Computed values

Within r²SCAN, an unsupported Ø 0.95 nm nanowire with [2$\bar{1}$$\bar{1}$0] axial orientation, made of IrAl$_3$ (P6$_3$/mmc) (20-atom Al$_{15}$Ir$_5$ repeat unit) is found to have a mean bond-length relaxation (d$_{relaxed}$ − d$_{ideal}$)/d$_{ideal}$ from the ideal cut of -1.3 % and a max. NW cross-sectional width (nucleus to nucleus) of 9.2 Å.
the Si-C bond of SiF$_3$-CH$_2$F cleaved by water in aqueous solution (a cluster model of an as-made or plasma-treated low-k film) (extra explicit H2O: 3, medium: pure water, mechanism: associative) was studied in r2SCAN-D4/SMD//B3LYP-D4 (remark: this method missed its lab check; the change with temperature is unreliable), where its log10 of the Eyring rate constant per bond (s⁻¹) in pure water at 80 °C equals -4.6 and its log10 of the Eyring rate constant per bond (s⁻¹) in pure water at 160 °C equals -2.9.
Co (P63/mmc) (in tension along [0001], other stresses relaxed) was studied in GGA-PBEsol (remark: past the first instability in PBEsol), where its lateral strain ε$_{lat}$ parallel to [2$\bar{1}$$\bar{1}$0] at 12.5% axial extension equals -1.9 %, its lateral strain ε$_{lat}$ parallel to [2$\bar{1}$$\bar{1}$0] at 15% axial extension equals -2.2 %, its lateral strain ε$_{lat}$ parallel to [2$\bar{1}$$\bar{1}$0] at 17.5% axial extension equals -2.4 %, its lateral strain ε$_{lat}$ parallel to [2$\bar{1}$$\bar{1}$0] at 20% axial extension equals -2.7 %, its lateral strain ε$_{lat}$ parallel to [2$\bar{1}$$\bar{1}$0] at 22.5% axial extension equals -2.9 % and its lateral strain ε$_{lat}$ parallel to [2$\bar{1}$$\bar{1}$0] at 25% axial extension equals -3.1 %.
A Zn atom (bonded to 4 O at 1.90 to 2.08 Å) in amorphous Ga-Zn-O with Ga:Zn = 1:2 (undefected host, quenched structure no. 7) was studied in LAK on r2SCAN geometries (remark: such values missed their lab check; a learned potential made the glass; the sign means little, as η is near 1), where its ⁶⁷Zn quadrupole coupling constant (C_Q) equals -15.8 MHz.
the combined attack of H$_3$PO$_4$(aq) and H$_3$O⁺(aq) that cleaves the Si–N bond in silicon nitride modeled as the cluster Si(NHSiH$_3$)(NH$_2$)$_2$-NH$_2$ (3 explicit H2O added, c(etchant) = 1 mol/L, etchant parts already associated, a second alternative to the lowest path, associative) was studied in LC-ωPBE-D3(BJ)/SMD//B3LYP-D4 (remark: this method missed its lab check; ωB97M-V's Si-N barriers are far below those from measured etch rates), where its Gibbs free energy barrier at 25 °C (largest rise from the reactants or any preceding minimum) equals 50.3 kJ/mol.
Within LAK on r2SCAN geometries, a Ga atom (bonded to 5 O at 1.86 to 2.01 Å) in amorphous In-Ga-O with In:Ga = 2:1 (undefected host, quenched structure no. 4) (remark: such values missed their lab check; a learned potential made the glass) is found to have a ⁷¹Ga quadrupolar coupling constant C_Q of -16.0 MHz.
Within ωB97X-D3(BJ), the gas-phase protolysis Mo((CH3)3CN)2Cl2 + N2H4 → Mo((CH3)3CN)2(NH2NH)Cl + HCl is found to have a d(Mo-Cl) for the reacting bond of reactant 1 of 2.29 Å, a MBO(Mo–Cl) for the reacting bond in the first reactant of 0.93, a net charge on the Mo atom in reactant 1 by Hirshfeld partitioning of 0.70 e, a separation between the H and N atoms of the second reactant's reacting bond of 1.02 Å and a H-N Mayer BO (reacting bond, reactant 2) of 0.99.
Within r²SCAN, an O atom (bonded to 3 Ga; 3.11 Å from the defect) at an O vacancy holding two H (charge +2; as one H on metal and a hydroxyl; the missing O was bonded to 2 Ga and 2 Zn; nearest metals Ga at 1.7 Å, Ga at 2.3 Å, Zn at 2.4 Å, Zn at 2.5 Å and Ga at 3.5 Å) in amorphous Ga-Zn oxide (Ga:Zn = 2:1) (remark: such values missed their lab check; a learned potential made the glass; the sign means little, as η is near 1) is found to have a C_Q (e²qQ/h) of ¹⁷O of 3.92 MHz and an EFG asymmetry parameter η of 0.94.
free-standing wz-GaN(10$\bar{1}$0) (bulk space group P6_3mc, thickness of 6 cation layers) (unpassivated slab, 2×1 in-plane supercell, 1 Sc in place of Ga per 33 Å², dopants in the second cation plane) was studied in one-shot HSE06 on r2SCAN+rVV10 orbitals and geometries (remark: the same calculation in r2SCAN+rVV10 missed its lab check), where its scandium segregation energy relative to the mid-slab position, negative values favorable equals -0.028 eV per Sc.
Within optB88-vdW//rev-vdW-DF2, HCOOH* → HCO* + OH* over Ru(0001) precovered with 4-isopropyltoluene at 0.6 nm⁻² (1.59 nm² cell, cymene: p-cymene) (remark: the same calculation in rev-vdW-DF2 missed its lab check on clean surfaces' barriers) is found to have an E$_{TS}$ − E$_{IS}$, with the adsorbed reactant as initial state of 0.25 eV.
An In atom (bonded to 5 O; 3.55 Å from the defect) at interstitial H (charge -1; as H on metal; nearest metals In at 1.8 Å, In at 1.9 Å, In at 2.8 Å, Ga at 3.1 Å and In at 3.5 Å) in amorphous In-Ga-Zn-O (In:Ga:Zn = 5:1:6) was studied in HSE06 on r2SCAN geometries (remark: such values missed their lab check, which had only other elements; a learned potential made the glass; usually not the lowest form at this charge; includes a lasting rearrangement of the glass; the sign means little, as η is near 1), where its ¹¹⁵In quadrupole coupling C_Q (eQV_zz/h) equals -202 MHz.
The reaction Sr-O + NH3 → Sr-NH2 + H-O of one molecule with one Sr-O bond in a-SrTiO$_3$ (at one 2.79 Å bond picked as typical, with the attacked Sr bonded to 8 O, and the leaving O to 3 Ti and 2 Sr at angles of 75°, 83°, 88° and 161° to the bond) was studied in PBE0-D3(BJ) on r2SCAN+rVV10 geometries (remark: the same calculation in r2SCAN+rVV10 missed its lab check on reaction energies; a learned potential made the glass; other bonds change too; the search is unsure in glasses with a metal; the attacked bond doesn't fully break), where its E(product) − E(empty glass) − E(free molecule) equals 1.13 eV.
Within r2SCAN+rVV10, initially bare GaAs(110), after adsorbing 4.4 HBr per nm² (1.35 nm² cell) is found to have an average Bader charge on added Br atoms coordinated to 1 Ga of -0.52 e and an average Br-Ga distance for added Br with 1 bonded Ga neighbors of 2.317 Å.
A surface O atom (bonded to 2 Zr, and to Hf of the adsorbate; 0.3 Å below the adsorbate-free surface's top heavy atom) beside the adsorbed product of the step O-Hf(C5H5)(NMe2)2* + H2O → O-Hf(C5H5)(NMe2)(OH)* + HNMe2 (earlier: HfCp(NMe2)3 binds at O-H and loses NMe2 as HNMe2) on OH-terminated m-ZrO$_2$(001) (7.5 bridging OH nm⁻²) (adsorption density 0.93 nm⁻²) was studied in HSE06 ΔSCF on r2SCAN+rVV10 geometries (remark: its lab check passed, but had no case like this; the product may have lower forms), where its O 1s binding energy (referenced to the vacuum level of the adsorbate-free surface, calibrated to one measured line) equals 535.02 eV and its XPS chemical shift of O 1s from the substrate component equals -0.02 eV.
Within HSE, $\mathrm{Ni_{i}}$ in ordered Ga$_{0.75}$Al$_{0.25}$P (P$\bar{4}$3m) (ordered alloy) is found to have a d$_{NN}$(Ni–P) at q = +1 of 2.39 Å and a d$_{NN}$(Ni–P) at q = 0 of 2.25 Å.
a Si dangling bond (backed by three O) with Sb in place of the Si near the interface of nitrided SiO2 on Si(001) (5.9 Å into the a-SiO$_2$ from interface 1) was studied in HISS (remark: one site in one model; not checked against measurements), where its passivation reaction energy (negative if exothermic) exchanging atoms with rhombohedral Sb and Si (Fermi level at mid-gap of Si) equals 1.87 eV.